Simulation summary

Zn$_{0.867}$Pb$_{0.133}$S (F-43m), statistically disordered mixed crystal by r²SCAN → ⟨d$_{NN}$(Zn–S)⟩ 2.35 angstrom, ⟨d$_{NN}$(Pb–S)⟩ 2.79 angstrom
ordered Cd$_{0.25}$Zn$_{0.75}$Te (P-43m), Al$_{\mathrm{Zn}}$ center, optimal growth conditions for forming the defect by r2SCAN+rVV10 with HSE06 band edges → formation energy (E$_F$ = E$_g$/2) 0.16 eV
CaMgGe (Pnma), interstitial H, in the growth that favours it most by r2SCAN with HSE06 band edges → formation energy (E$_F$ = E$_g$/2) 0.73 eV
BaDy$_2$NiO$_5$(010) surface (Immm), 2 O termination above BaDy$_2$NiO, from the bulk band edges by r2SCAN+U (remark: 4f levels left out) → ionization energy 5.55 eV
TlAgTe (Pnma), H$_{\mathrm{i}}$ center, optimal growth conditions for forming the defect by r2SCAN+rVV10 with HSE06 band edges → E$_{form}$ at the VBM (q = +1) 1.07 eV, E$_{form}$ at the VBM (q = -1) 2.53 eV
CaAl2Si2-type BaCd$_2$As$_2$ (P-3m1), C$_{\mathrm{As}}$ center, optimal growth conditions for forming the defect by r2SCAN+rVV10 with HSE06 band edges → E$_{form}$ at the VBM (q = 0) 3.83 eV, E$_{form}$ at the VBM (q = -1) 3.84 eV
Y$_2$Cr$_2$Si$_2$C(001) surface (C2/m), Si termination above Y by r²SCAN → electron work function 3.47 eV
copper aluminium ditelluride (CuAlTe$_2$) (I-42d), (110)-oriented surface, CuAlTe$_2$ termination above CuAlTe$_2$ by r2SCAN+rVV10 → offset of the empty surface band minimum below the bulk CBM 0.63 eV, scalar surface stress ½ Tr f (positive if tensile) 0.5 N/m
Y3MgZn4 (R-3m), (10-11) surface, ending in half a plane of Mg over Zn by r²SCAN → γ$_{surf}$ 1.32 J/m2
NaLi$_3$SiO$_4$ (I4$_1$/a), Na$_{\mathrm{Li}}$ center, 16f site at (0.03, 0.09, 0.56) by r2SCAN with HSE06 band edges → unpaired-electron count n$_{unp}$ at a net charge of +1 1, unpaired-electron count n$_{unp}$ at a net charge of 0 0.00
wurtzite aluminium nitride, Be$_{\mathrm{Al}}$–Vac$_{\mathrm{Al}}$ pair by PBE0 (remark: Be_Al–v_Al(+1) can rearrange into a lower defect; the host may rearrange around Be_Al–v_Al(+1); Be_Al–v_Al can rearrange into a lower defect) → (+/0) charge transition level above the VBM 1.85 eV
γ-BIBO, Si$_{\mathrm{B}}$ center, Wyckoff 4e, x = 0.32, y = 0.66, z = 0.79 by r2SCAN with HSE06 band edges → (+/0) charge transition level above the VBM 3.92 eV, donor ionization energy (+/0) 1.01 eV